First-principles data

orthorhombic MgO$_{2}$Zn [No. 26], Si$_{\mathrm{Zn}}$ center, atomically ordered alloy, each species in equilibrium with its pure elemental phase
functional: r2SCAN with HSE06 band edges
remark: not checked against measurements
formation energy with the Fermi level at midgap: -3.92 eV
defect charge state q (E$_{F}$ at midgap): 2 e

stibnite antimony trisulfide, Zn$_{\mathrm{Sb}}$ center, 4c Wyckoff site, 6 S neighbors at an average of 2.84 Å, chemical potentials referenced to the elemental phases (Δμ$_{i}$ = 0)
functional: r2SCAN+rVV10 with HSE06 band edges
remark: not checked against measurements
formation energy with the Fermi level at midgap: -0.42 eV
defect charge state q (E$_{F}$ at midgap): -1 e

cubic AlGa$_{3}$P$_{4}$ [No. 215], Ti$_{\mathrm{Ga}}$ center, atomically ordered alloy, each species in equilibrium with its pure elemental phase
functional: HSE06 hybrid DFT
remark: a hybrid suits this metal reservoir poorly; not checked against measurements
formation energy with the Fermi level at midgap: 0.26 eV
defect charge state q (E$_{F}$ at midgap): 0.00 e
defect formation energy at the valence band maximum (q = +1): -0.40 eV
defect formation energy at the valence band maximum (q = 0): 0.26 eV
defect formation energy at the valence band maximum (q = -1): 1.98 eV

cubic MgSe$_{8}$Zn$_{7}$ [No. 216], I$_{\mathrm{Se}}$ center, ordered-alloy host, Wyckoff position 16e, coordinated by 4 Zn atoms (mean bond length 2.47 Å), elemental reservoirs
functional: r2SCAN with HSE06 band edges
remark: not converged with the cell's size; not checked against measurements
formation energy with the Fermi level at midgap: 0.76 eV
defect charge state q (E$_{F}$ at midgap): 1 e

HfSiO4 [I41/amd], Ce on Hf's site, with the pure elements as reservoirs
functional: HSE06 hybrid DFT
remark: a hybrid suits this metal reservoir poorly; not checked against measurements
formation energy with the Fermi level at midgap: 0.55 eV
defect charge state q (E$_{F}$ at midgap): 0.00 e
defect formation energy at the valence band maximum (q = 0): 0.55 eV
defect formation energy at the valence band maximum (q = -1): 4.43 eV

indium antimonide, Li$_{\mathrm{In}}$ center, atoms exchanged with reservoirs of the pure elements
functional: HSE06 hybrid DFT
remark: an unsure finite-size correction; not checked against measurements
formation energy with the Fermi level at midgap: 0.86 eV
defect charge state q (E$_{F}$ at midgap): -2 e
defect formation energy at the valence band maximum (q = -2): 1.22 eV

monoclinic As2Se3 [P21/c], interstitial Au, with the pure elements as reservoirs
functional: rev-vdW-DF2 with HSE06 band edges
remark: a lower state may be missing; not checked against measurements
formation energy with the Fermi level at midgap: 0.82 eV
defect charge state q (E$_{F}$ at midgap): 1 e

Ta3N5 [Cmcm], Se on N's site, on the 8f site with 3 Ta neighbours at a mean 2.01 Å, with the pure elements as reservoirs
functional: rev-vdW-DF2 with HSE06 band edges
remark: not checked against measurements
formation energy with the Fermi level at midgap: 1.88 eV
defect charge state q (E$_{F}$ at midgap): 1 e

triclinic Ge$_{4}$SSe$_{3}$ [No. 2], P$_{\mathrm{Se}}$ center, ordered alloy, Wyckoff site 2i with 3 Ge neighbors at an average distance of 2.56 Å, chemical potentials of the pure elements
functional: rev-vdW-DF2 with HSE06 band edges
remark: not checked against measurements
formation energy with the Fermi level at midgap: 0.84 eV
defect charge state q (E$_{F}$ at midgap): -1 e

ordered inverse spinel zinc orthostannate [No. 91], Na$_{\mathrm{Zn}}$ center, 4a site, 6-fold coordinated by O, average neighbour distance 2.12 Å, with elemental reservoirs
functional: HSE06 hybrid DFT
remark: a lower state may be missing; not checked against measurements
formation energy with the Fermi level at midgap: 1.28 eV
defect charge state q (E$_{F}$ at midgap): -1 e
defect formation energy at the valence band maximum (q = +1): 1.94 eV
defect formation energy at the valence band maximum (q = 0): 2.40 eV
defect formation energy at the valence band maximum (q = -1): 2.93 eV

cadmium telluride, Nb$_{\mathrm{Cd}}$ center, atoms exchanged with reservoirs of the pure elements
functional: HSE06 hybrid DFT
remark: a hybrid suits this metal reservoir poorly; not checked against measurements
formation energy with the Fermi level at midgap: 1.53 eV
defect charge state q (E$_{F}$ at midgap): 1 e
defect formation energy at the valence band maximum (q = +2): 0.69 eV
defect formation energy at the valence band maximum (q = +1): 0.74 eV
defect formation energy at the valence band maximum (q = 0): 2.25 eV

tetragonal perovskite lead titanate, Pt$_{\mathrm{i}}$ center, atoms exchanged with reservoirs of the pure elements
functional: HSE06 hybrid DFT
remark: a lower state may be missing; a hybrid suits this metal reservoir poorly; not checked against measurements
formation energy with the Fermi level at midgap: 2.50 eV
defect charge state q (E$_{F}$ at midgap): 2 e
defect formation energy at the valence band maximum (q = +2): -0.62 eV

cubic AlAs$_{8}$Ga$_{7}$ [No. 216], Mg$_{\mathrm{Al}}$ center, atomically ordered alloy, each species in equilibrium with its pure elemental phase
functional: rev-vdW-DF2 with HSE06 band edges
remark: not checked against measurements
formation energy with the Fermi level at midgap: 0.38 eV
defect charge state q (E$_{F}$ at midgap): -1 e

tetragonal AlInP$_{2}$ [No. 115], Co$_{\mathrm{i}}$ center, atoms exchanged with reservoirs of the pure elements
functional: r2SCAN with HSE06 band edges
remark: a lower state may be missing; not checked against measurements
formation energy with the Fermi level at midgap: 1.68 eV
defect charge state q (E$_{F}$ at midgap): 1 e

cubic CdMg$_{3}$Te$_{4}$ [No. 215], Ar$_{\mathrm{i}}$ center, atomically ordered alloy, each species in equilibrium with its pure elemental phase
functional: r2SCAN+rVV10 with HSE06 band edges
remark: a lower state may be missing; not checked against measurements
formation energy with the Fermi level at midgap: 1.68 eV
defect charge state q (E$_{F}$ at midgap): 0.00 e

cubic Al$_{3}$InP$_{4}$ [No. 215], Nb$_{\mathrm{In}}$ center, atomically ordered alloy, each species in equilibrium with its pure elemental phase
functional: HSE06 hybrid DFT
remark: a hybrid suits this metal reservoir poorly; not checked against measurements
formation energy with the Fermi level at midgap: 1.17 eV
defect charge state q (E$_{F}$ at midgap): 0.00 e
defect formation energy at the valence band maximum (q = +2): -0.06 eV
defect formation energy at the valence band maximum (q = +1): 0.24 eV
defect formation energy at the valence band maximum (q = 0): 1.17 eV
defect formation energy at the valence band maximum (q = -1): 3.56 eV

zircon-type ZrSiO$_{4}$, Cd$_{\mathrm{Zr}}$ center, atoms exchanged with reservoirs of the pure elements
functional: rev-vdW-DF2 with HSE06 band edges
remark: not checked against measurements
formation energy with the Fermi level at midgap: 8.26 eV
defect charge state q (E$_{F}$ at midgap): -2 e

cubic Al$_{3}$GaP$_{4}$ [No. 215], Gd$_{\mathrm{Al}}$ center, atomically ordered alloy, each species in equilibrium with its pure elemental phase
functional: rev-vdW-DF2 with HSE06 band edges
remark: the guest's 4f shell is frozen; not checked against measurements
formation energy with the Fermi level at midgap: 0.58 eV
defect charge state q (E$_{F}$ at midgap): 0.00 e

galena (lead sulfide), Li$_{\mathrm{Pb}}$ center, atoms exchanged with reservoirs of the pure elements
functional: rev-vdW-DF2 with HSE06 band edges
remark: not checked against measurements
formation energy with the Fermi level at midgap: -1.07 eV
defect charge state q (E$_{F}$ at midgap): -1 e

cubic Al$_{8}$As$_{7}$Sb [No. 216], S$_{\mathrm{As}}$ center, ordered alloy, 24g, 4 Al first neighbours averaging 2.47 Å, elemental-reservoir limit with zero chemical potential offsets
functional: r2SCAN with HSE06 band edges
remark: not checked against measurements
formation energy with the Fermi level at midgap: -0.52 eV
defect charge state q (E$_{F}$ at midgap): 1 e

MgZnSe2 [P-4m2], Ta on Mg's site, an ordered alloy, with the pure elements as reservoirs
functional: r2SCAN+rVV10 with HSE06 band edges
remark: not checked against measurements
formation energy with the Fermi level at midgap: 3.38 eV
defect charge state q (E$_{F}$ at midgap): 1 e

monoclinic BiSbTe$_{3}$ [No. 10], B$_{\mathrm{Te}}$ center, ordered-alloy host, defect on the 2n position with 1 Sb and 2 Bi neighbours (mean distance 3.04 Å), pure elements as chemical-potential references, Δμ = 0
functional: r2SCAN+rVV10 with HSE06 band edges
remark: an unsure finite-size correction; not checked against measurements
formation energy with the Fermi level at midgap: 3.59 eV
defect charge state q (E$_{F}$ at midgap): -1 e

ferroelectric lithium niobate, In$_{\mathrm{Li}}$ center, atoms exchanged with reservoirs of the pure elements
functional: HSE06 hybrid DFT
remark: not checked against measurements
formation energy with the Fermi level at midgap: 0.52 eV

YAG (Y3Al5O12) [Ia-3d], Sc on Al's site, on the 16a site with 6 O neighbours at a mean 1.92 Å, with the pure elements as reservoirs
functional: rev-vdW-DF2 with HSE06 band edges
remark: not checked against measurements
formation energy with the Fermi level at midgap: -1.03 eV
defect charge state q (E$_{F}$ at midgap): 0.00 e

cubic Al$_{3}$As$_{4}$In [No. 215], Cd$_{\mathrm{Al}}$ center, atomically ordered alloy, each species in equilibrium with its pure elemental phase
functional: HSE06 hybrid DFT
remark: not checked against measurements
formation energy with the Fermi level at midgap: 1.07 eV
defect charge state q (E$_{F}$ at midgap): -1 e
defect formation energy at the valence band maximum (q = 0): 1.84 eV
defect formation energy at the valence band maximum (q = -1): 2.15 eV

ferroelectric lithium tantalate, Rh$_{\mathrm{Li}}$ center, atoms exchanged with reservoirs of the pure elements
functional: r2SCAN with HSE06 band edges
remark: not checked against measurements
formation energy with the Fermi level at midgap: 3.21 eV
defect charge state q (E$_{F}$ at midgap): 2 e

B-tantalum pentoxide [No. 15], Pd$_{\mathrm{Ta}}$ center, optimal growth conditions for doping, Pd at -0.08 eV and Ta at -8.07 eV on a chemical-potential scale where the pure elements are 0
functional: r2SCAN with HSE06 band edges
remark: not checked against measurements
formation energy with the Fermi level at midgap: 2.18 eV

monoclinic Al$_{3}$N$_{4}$Y [No. 8], O$_{\mathrm{i}}$ center, atomically ordered alloy, each species in equilibrium with its pure elemental phase
functional: rev-vdW-DF2 with HSE06 band edges
remark: a lower state may be missing; not checked against measurements
formation energy with the Fermi level at midgap: -1.19 eV
defect charge state q (E$_{F}$ at midgap): 0.00 e

luzonite AlAs$_{4}$Ga$_{3}$, W$_{\mathrm{Ga}}$ center, atomically ordered alloy, each species in equilibrium with its pure elemental phase
functional: HSE06 hybrid DFT
remark: a hybrid suits this metal reservoir poorly; not checked against measurements
formation energy with the Fermi level at midgap: 3.64 eV
defect charge state q (E$_{F}$ at midgap): 1 e
defect formation energy at the valence band maximum (q = +1): 2.80 eV
defect formation energy at the valence band maximum (q = 0): 3.78 eV
defect formation energy at the valence band maximum (q = -1): 5.36 eV

c-boron nitride, K$_{\mathrm{B}}$ center, atoms exchanged with reservoirs of the pure elements
functional: HSE06 hybrid DFT
remark: not converged with the cell's size; not checked against measurements
formation energy with the Fermi level at midgap: 16.89 eV
defect charge state q (E$_{F}$ at midgap): -1 e
defect formation energy at the valence band maximum (q = +2): 15.16 eV
defect formation energy at the valence band maximum (q = +1): 16.00 eV
defect formation energy at the valence band maximum (q = 0): 17.68 eV
defect formation energy at the valence band maximum (q = -1): 19.79 eV

zinc-blende ZnS, Cr$_{\mathrm{i}}$ center, atoms exchanged with reservoirs of the pure elements
functional: r2SCAN with HSE06 band edges
remark: a lower state may be missing; not checked against measurements
formation energy with the Fermi level at midgap: 1.96 eV
defect charge state q (E$_{F}$ at midgap): 1 e

Aurivillius-phase SrBi2Ta2O9 [Cmc21], Hf on Sr's site, with the pure elements as reservoirs
functional: HSE06 hybrid DFT
remark: a hybrid suits this metal reservoir poorly; not checked against measurements
formation energy with the Fermi level at midgap: -1.82 eV
defect charge state q (E$_{F}$ at midgap): 2 e
defect formation energy at the valence band maximum (q = +2): -5.58 eV